Simulation summary

AlN(0001) with NH2 and NH3 coadsorbed on first-layer Al at fractional coverages of 0.75 and 0.25, respectively, etch step *Al + *NH2 + HCl(g) → *Al-Cl + NH3(g) (HCl turning NH2 into NH3), 1.00 nm² cell
functional: RPBE//r2SCAN+rVV10
remark: not checked against measurements; a higher saddle may lie on the way; a lower path may exist; the polar slab has an unscreened field; the saddle covers only a later part of the step; the saddle covers only part of the step; the saddle may be that of another motion
reverse barrier from the adsorbed products: 1.33 eV

NH2/NH-terminated β-Si3N4(0001) (6.0 NH2 nm⁻², 6.0 NH nm⁻²), reaction N-H* + MoF6 → N-MoF5* + HF (first ligand exchange), 1.50 nm² cell
functional: HSE06-D3(BJ)//r2SCAN+rVV10
remark: r2SCAN+rVV10 missed its lab check on barriers; a lower path may exist; other bonds change too
reverse barrier from the adsorbed products: 1.33 eV

a Si dangling bond (backed by two Si and one O) near the interface of SiO2 on Si(001), 1.2 Å into the Si from interface 1, total charge 0, reaction: Si-H + HF → Si-F + H2
functional: HISS
remark: one path at one site in one model; not checked against measurements
activation energy for the reverse reaction, Ea,r: 2.44 eV

oxygen vacancy near the a-Al2O3/a-In3GaZn2O8 interface, 1.3 Å into the amorphous Al2O3 from interface 1, total charge +2, reaction: H in the O vacancy + H on a nearby anion → the vacancy + H2
functional: DFT-HSE06
remark: one path at one site in one model; an end point may not be fully relaxed; may include a change elsewhere in the stack; not checked against measurements
activation energy for the reverse reaction, Ea,r: 0.38 eV

amorphous Si2N2O with 1.7 NH2, 3.4 OH and 3.4 NH per nm², etch step (*O)SiF3 + HF(g) → *OH + SiF4(g) (HF breaking the last Si-O back bond; once the site has reacted with 2 HF; the site also has a dative bond to *NH2), at the Si that starts bonded to F at 1.64, F at 1.64, F at 1.67, N at 1.75 and O at 1.77 Å, whose 1.77 Å bond breaks, 1.18 nm² cell
functional: RPBE//r2SCAN+rVV10
remark: r2SCAN+rVV10 missed its lab check on barriers; a higher saddle may lie on the way; its edge-sharing tetrahedra may be unusually reactive; one patch of a glass that a learned potential made; one site of one small amorphous model; other bonds change too; the reference surface relaxed to a lower form; the saddle covers only a later part of the step; the saddle covers only part of the step; the surface is metastable, as it has a lower form
reverse barrier from the adsorbed products: 2.80 eV

Si0.5Ge0.5(100)-(2×1), with one H on each dimer atom, etch step (*Si)SiF3 + HF(g) → *SiH + SiF4(g) (HF breaking the last Si-Si back bond; once the site has reacted with 2 HF), at the Si that starts bonded to F at 1.58, F at 1.59, F at 1.59 and Si at 2.33 Å, whose 2.33 Å bond breaks, 1.22 nm² cell
functional: HSE06-D3(BJ)//r2SCAN+rVV10 with a CCSD(T) cluster correction
remark: r2SCAN+rVV10 missed its lab check on barriers; may include the relief of strain in an etched pit; one random arrangement of the alloy
reverse barrier from the adsorbed products: 3.37 eV

host O atom near the interface of a-SiO2 on a-InGaZnO4 (model 2), 3.4 Å into the amorphous InGaZnO4 from interface 2, total charge +1, reaction: O-H → H on another O, sought towards the channel's middle
functional: HISS
remark: one path at one site in one model; an end point may not be fully relaxed; the products have a lower arrangement; not checked against measurements
activation energy for the reverse reaction, Ea,r: 1.12 eV
reaction energy, ΔE: -0.56 eV

OH-terminated SiO2(101) (α-cristobalite, single silanols, 4.9 OH nm⁻²), etch step (*O)SiF3 + CH3F(g) → *OCH3 + SiF4(g) (CH3F breaking the last Si-O back bond; once the site has reacted with 2 HF), 1.63 nm² cell
functional: r2SCAN+rVV10
remark: this method missed its lab check on barriers; a higher saddle may lie on the way; the saddle covers only a later part of the step; the saddle covers only part of the step
reverse barrier from the adsorbed products: 2.37 eV

a Si dangling bond (backed by two C and one N) near the interface of nitrided SiO2 on 4H-SiC(11-20), 0.6 Å into the 4H-SiC from interface 1, total charge 0, reaction: Si-F + H2O → Si-OH + HF
functional: r2SCAN+rVV10
remark: one path at one site in one model; an end point may not be fully relaxed; not checked against measurements
activation energy for the reverse reaction, Ea,r: 0.41 eV

host-network oxygen near the interface of a-In3GaZn2O8 covered by a-HfO2, 0.4 Å into the amorphous HfO2 from interface 1, total charge +1, reaction: O-H → H on another O, sought towards the channel's middle
functional: DFT-HSE06
remark: one path at one site in one model; not checked against measurements
activation energy for the reverse reaction, Ea,r: 0.37 eV

amorphous InGaZnO4 surface with an OH density of 6.9 nm⁻², reaction O-H* + O-Hf(NMe2)3* → (O)2Hf(NMe2)2* + HNMe2 (later ligand exchange; following O-H* + Hf(NMe2)4 → O-Hf(NMe2)3* + HNMe2; the grafted Hf is bonded to one O and one OH of the surface), 1.16 nm² cell
functional: r2SCAN+rVV10
remark: this method missed its lab check on barriers; a lower path may exist; may be largely strain; one patch of a glass that a learned potential made; other bonds change too
reverse barrier from the adsorbed products: 0.81 eV
ΔE‡_overall, largest rise from any state to a subsequent one, desorption step included: 0.89 eV

clean Si(001)-2×1, with one As atom just under the site, reaction PH3(g) → PH2* + H* (dissociative adsorption) at the two atoms of one dimer (bare Si and bare Si), 2.36 nm² cell
functional: RPBE//r2SCAN+rVV10
remark: r2SCAN+rVV10 missed its lab check on barriers; its electronic state is in doubt
backward reaction barrier: 1.64 eV

three-coordinated Si dangling-bond site (neighbours: two Si, one O) near the interface of Al-doped HfO2/SiO2 on a Si(001) substrate, 0.5 Å into the Si from interface 1, the upper (001) face of Si against SiO2, total charge 0, reaction: Si• + H2 → Si-H + H
functional: r2SCAN+rVV10
remark: one path at one site in one model; the end is hardly a minimum; the same calculation in HSE06 missed its lab check
activation energy for the reverse reaction, Ea,r: 0.01 eV
reaction energy, ΔE: 0.87 eV

•Si≡Si3 defect near the HfO2/Si(001) interface, 0.7 Å into the Si from interface 2, the lower (001) face of Si against HfO2, total charge 0, reaction: Si• + H2O → Si-OH + H
functional: RPBE
remark: one path at one site in one model; the released atom ends up bonded, not free; an end point may not be fully relaxed; more than one step, with one saddle converged; the path dips below its end; not checked against measurements
activation energy for the reverse reaction, Ea,r: 0.46 eV

clean 2×1-reconstructed Si(001) surface containing rebonded SB steps, reaction Si3H8(g) → SiH(SiH3)2* + H* (dissociative adsorption) at two neighbouring rebonded atoms at a step's foot (bare Si and bare Si), 4.73 nm² cell
functional: r2SCAN+rVV10
remark: this method missed its lab check on barriers; a structure isn't fully relaxed; other bonds change too; the steps were kept buckled, though a level form with spins is lower in some methods
backward reaction barrier: 2.16 eV

nitrogen vacancy near the Al2O3/GaN(0001) interface, 6.2 Å into the GaN from interface 2, the N face, (000-1), of GaN against Al2O3, total charge +2, reaction: H in the N vacancy → the vacancy + H on a nearby anion
functional: DFT-HSE06
remark: one path at one site in one model; the products have a lower arrangement; not checked against measurements
activation energy for the reverse reaction, Ea,r: 0.99 eV
reaction energy, ΔE: 1.30 eV